Calculated properties

Calculations on the band of the antisymmetric stretch of H bonded to two Si (one mode per cell) at the reacting site after the step Cl* + H* → HCl(g) (with both atoms from the first of two neighbouring top atoms that aren't dimerised (SiH-Cl and SiH-H); each site atom also has an outer H) on otherwise H-covered Si(001)-2×1 (2.4 nm² cell) with r²SCAN+rVV10 (remark: the product may have lower forms) yield a harmonic wavenumber of 1585 cm-1 and a harmonic wavenumber with D in place of H of 1127 cm-1.
Calculations on nitrogen at an interstitial site complexed with tin substituting for hafnium in m-HfO2 (charge +1, C1 symmetry, local vibrational mode: the only one) with RPBE at r²SCAN's lattice (remark: its lab check passed, but had no case like this) yield a harmonic wavenumber of 852 cm-1.
With ωB97X-D3(BJ), we obtain for gaseous SiHFBr⁻ (singlet, anion of: bromofluorosilyl radical) a harmonic wavenumber (mode 1 of 6 in ascending order) of 176 cm-1, a harmonic wavenumber (mode 2 of 6 in ascending order) of 312 cm-1, a harmonic wavenumber (mode 3 of 6 in ascending order) of 711 cm-1, a harmonic wavenumber (mode 4 of 6 in ascending order) of 719 cm-1, a harmonic wavenumber (mode 5 of 6 in ascending order) of 831 cm-1 and a harmonic wavenumber (mode 6 of 6 in ascending order) of 1910 cm-1.
With ωB97X-D3(BJ), we obtain for gaseous PtO(OH) (name: hydroxooxoplatinum) a harmonic wavenumber (mode 1 of 6 in ascending order) of 111 cm-1, a harmonic wavenumber (mode 2 of 6 in ascending order) of 408 cm-1, a harmonic wavenumber (mode 3 of 6 in ascending order) of 723 cm-1, a harmonic wavenumber (mode 4 of 6 in ascending order) of 731 cm-1, a harmonic wavenumber (mode 5 of 6 in ascending order) of 955 cm-1 and a harmonic wavenumber (mode 6 of 6 in ascending order) of 3841 cm-1.
With r²SCAN+rVV10, we obtain for the band of the umbrella of CH3 bonded to C (mixed with the wag of CH2 bonded to C and N; 4 modes per cell) at the reacting site before the step O-H* + O-Hf(NEtMe)3* → (O)2Hf(NEtMe)2* + HNEtMe (earlier: Hf(NEtMe)4 binds at O-H and loses NEtMe as HNEtMe) on a-SiO2 surface at a coverage of 4.1 OH/nm² (supercell cross-section 1.5 nm²) (remark: such values missed their lab check in r2SCAN+rVV10; one small patch, and a learned potential made the glass) a harmonic wavenumber (intensity-weighted mean) of 1393 cm-1.
Calculations on the band of the antisymmetric Si-N stretch of NH bonded to two Si (one mode per cell) on β-phase Si3N4 (0001) surface with areal densities of 6.0 OH/nm² and 6.0 NH/nm² (supercell cross-section 1.5 nm²) with rev-vdW-DF2 (remark: such values missed their lab check in r2SCAN+rVV10; less sure, as it couples to atoms that were held) yield a harmonic wavenumber of 878 cm-1.
With GGA-PBEsol, we obtain for the band of the bend of SiH bonded to three C (2 modes per cell) at the reacting site before the step SiH3(g) + H* → SiH4(g) (at a surface Si atom) on H-covered 4H-SiC(0001) (supercell cross-section 1.0 nm²) (remark: less sure, as it couples to atoms that were held) a harmonic wavenumber (intensity-weighted mean) of 738 cm-1.
Calculations on a gain peak (mostly the antisymmetric deformation of CH3 bonded to Si) in the infrared difference spectrum (after less before, reacting groups only, field normal to the surface, 20 cm-1 line width) of the step O-H* + SiMe3(NMe2) → O-SiMe3* + HNMe2 on hydroxyl-covered (0001) face of alpha-Al2O3 with 15.3 bridged OH groups/nm² (supercell cross-section 1.4 nm²) with r²SCAN+rVV10 (remark: such values missed their lab check in r2SCAN+rVV10; the product may have lower forms) yield a harmonic wavenumber of 1484 cm-1.
With r²SCAN+rVV10, we obtain for the band of the bend of GeH bonded to three Ge (6 modes per cell) at the reacting site before the step O-H* + HfCl4 → O-HfCl3* + HCl on Ge(100)-(2×1):H,OH (one of each per dimer, OH at the same end of every dimer in a row) (supercell cross-section 1.3 nm²) a harmonic wavenumber (intensity-weighted mean) of 546 cm-1 and a harmonic wavenumber with D in place of H of 390 cm-1.
Calculations on the band of the O-H stretch of weakly hydrogen-bonded OH bonded to Al (6 modes per cell) on AlN(10-10) fully covered with Al–OH and N–H groups (one adsorbate per top-layer Al or N) (supercell cross-section 0.9 nm²) with rev-vdW-DF2 yield a harmonic wavenumber (intensity-weighted mean) of 3615 cm-1.